First-principles data

Cu2Co [#139] was studied in MACE-MPA-0 (machine-learned potential) (remark: without LO-TO splitting), where its top zone-centre optical mode equals 207 cm-1.
ordered Sn0.5Si0.5C [#122] was studied in DFT-PBE (remark: without LO-TO splitting), where its top zone-centre optical mode equals 781 cm-1.